## gas-phase dissociative ionization e⁻ + FeCp(NH2) → FeCp⁺ + NH2 + 2 e⁻
PBE0-D3(BJ)//ωB97X-D3(BJ) results
remark: not checked against measurements
thermochemical threshold at 0 K: 10.15 eV

## gas-phase dissociative electron attachment e⁻ + ZnEt(nBu) → Zn(nBu) + C2H5⁻
r2SCAN-D4//ωB97X-D3(BJ) results
remark: not checked against measurements
thermochemical threshold at 0 K: 3.04 eV

## gas-phase dissociative ionization e⁻ + AlMe2(NiPr2) → AlMe(NiPr2) + CH3⁺ + 2 e⁻
B2GP-PLYP-D3(BJ)//ωB97X-D3(BJ) results
remark: not checked against measurements
thermochemical threshold at 0 K: 13.25 eV

## gas-phase ion-pair formation e⁻ + MoCl3(NCMe)2 → MoCl3(NCMe)⁻ + MeCN⁺ + e⁻, NCMe: acetonitrile
ωB97M-V//ωB97X-D3(BJ) results
remark: not checked against measurements
thermochemical threshold at 0 K: 10.64 eV

## the gas-phase ion-pair formation e⁻ + SiH2(nPr) → SiH(nPr)⁺ + H⁻ + e⁻
PBE0-D3(BJ)//ωB97X-D3(BJ) results
remark: not checked against measurements
thermochemical threshold at 0 K: 9.99 eV

## reaction CrOCl₂(g) + e⁻ → CrOCl(g) + Cl⁻(g)
r2SCAN-D4//ωB97X-D3(BJ) results
remark: not checked against measurements
thermochemical threshold at 0 K: 0.28 eV

## reaction SiCl₂BrI(g) + e⁻ → SiClBrI⁻(g) + Cl(g)
ωB97M-V//ωB97X-D3(BJ) results
remark: not checked against measurements
thermochemical threshold at 0 K: 1.33 eV

## the gas-phase ion-pair formation e⁻ + triaz → (CH3)2CHNNNC(CH3)2⁺ + H⁻ + e⁻, parent molecule: the neutral radical of the 1,3-diisopropyltriazenido ligand
PBE0-D3(BJ)//ωB97X-D3(BJ) results
remark: not checked against measurements
thermochemical threshold at 0 K: 8.62 eV

## gas-phase dissociative ionization e⁻ + Hguan → (CH3)2CHNHC(N(CH3)2)NC(CH3)2⁺ + H + 2 e⁻, parent molecule: N,N'-diisopropyl-N'',N''-dimethylguanidine
PBE0-D3(BJ)//ωB97X-D3(BJ) results
thermochemical threshold at 0 K: 7.82 eV

## reaction CoBr₂(g) + e⁻ → CoBr(g) + Br⁻(g)
PBE0-D3(BJ)//ωB97X-D3(BJ) results
remark: not checked against measurements
thermochemical threshold at 0 K: 0.38 eV

## the gas-phase dissociative ionization e⁻ + GeH2(tBu) → GeH(tBu)⁺ + H + 2 e⁻
B2GP-PLYP-D3(BJ)//ωB97X-D3(BJ) results
remark: not checked against measurements
thermochemical threshold at 0 K: 10.11 eV

## the gas-phase dissociative electron attachment e⁻ + Zr(OMe)3(SMe) → Zr(OMe)3⁻ + SMe
B2GP-PLYP-D3(BJ)//ωB97X-D3(BJ) results
remark: not checked against measurements
thermochemical threshold at 0 K: 3.41 eV

## ion-pair production in the gas phase (e + NiI(NH₂) → NiI⁺ + NH₂⁻ + e)
r2SCAN-D4//ωB97X-D3(BJ) results
remark: not checked against measurements; a ground state's spin is unsure
thermochemical threshold at 0 K: 10.80 eV

## gas-phase dissociative electron attachment e⁻ + SiH2(OMe) → SiH(OMe)⁻ + H
ωB97M-V//ωB97X-D3(BJ) results
remark: not checked against measurements
thermochemical threshold at 0 K: 1.90 eV

## gas-phase EI fragmentation SiBrI₂ + e⁻ → [SiI₂]⁺ + Br + 2e⁻
ωB97M-V//ωB97X-D3(BJ) results
remark: not checked against measurements
thermochemical threshold at 0 K: 10.88 eV

## the gas-phase dissociative ionization e⁻ + IrFCl3 → IrCl3 + F⁺ + 2 e⁻
ωB97M-V//ωB97X-D3(BJ) results
remark: not checked against measurements
thermochemical threshold at 0 K: 20.48 eV

## gas-phase C₂H₄⁺ formation via e⁻ + NbF₅(C₂H₄) → NbF₅ + C₂H₄⁺ + 2e⁻
r2SCAN-D4//ωB97X-D3(BJ) results
remark: not checked against measurements
thermochemical threshold at 0 K: 10.53 eV

## gas-phase ion-pair formation e⁻ + AlEt3 → AlEt2⁺ + C2H5⁻ + e⁻
B2GP-PLYP-D3(BJ)//ωB97X-D3(BJ) results
remark: not checked against measurements
thermochemical threshold at 0 K: 9.52 eV

## the gas-phase dissociative ionization e⁻ + SiH3F → SiH3⁺ + F + 2 e⁻
CCSD(T)//ωB97X-D3(BJ) results
remark: not checked against measurements
thermochemical threshold at 0 K: 14.54 eV

## the gas-phase dissociative electron attachment e⁻ + RhCp(OH2) → Rh(OH2)⁻ (as loosely held pieces) + Cp
PBE0-D3(BJ)//ωB97X-D3(BJ) results
remark: not checked against measurements
thermochemical threshold at 0 K: 2.28 eV

## the gas-phase dissociative ionization e⁻ + GaFBr → GaF + Br⁺ + 2 e⁻
r2SCAN-D4//ωB97X-D3(BJ) results
remark: not checked against measurements
thermochemical threshold at 0 K: 13.40 eV

## reaction SiF₃(OCH₂CF₃)(g) + e⁻ → SiF₃(g) + OCH₂CF₃⁻(g)
r2SCAN-D4//ωB97X-D3(BJ) results
remark: not checked against measurements
thermochemical threshold at 0 K: 2.69 eV

## gas-phase dissociative ionization e⁻ + MoCp2H → MoCpH⁺ + Cp + 2 e⁻
ωB97M-V//ωB97X-D3(BJ) results
remark: not checked against measurements
thermochemical threshold at 0 K: 11.26 eV

## SiCl₂⁺ + SiH₃ + 2e⁻ channel in electron ionization of gas-phase Si(SiH₃)Cl₂
CCSD(T)//ωB97X-D3(BJ) results
remark: not checked against measurements
thermochemical threshold at 0 K: 11.12 eV